Q: What does LAK on r²SCAN geometries give for an O atom (bonded to 1 In, 1 Ga and 2 Zn; to 1 In, 1 Ga and 1 Zn without the defect; 3.40 Å from the defect) at interstitial H (charge +1; as a hydroxyl; nearest metals In at 2.7 Å, Zn at 2.8 Å, In at 2.8 Å, In at 3.1 Å and In at 3.1 Å) in a-InGaZnO₄ cooled at a rate of 270 × 10¹² K/s (remark: such values missed their lab check; a learned potential made the glass; includes a lasting rearrangement of the glass)?
A: The oxygen-17 quadrupolar coupling C_Q is 3.11 MHz.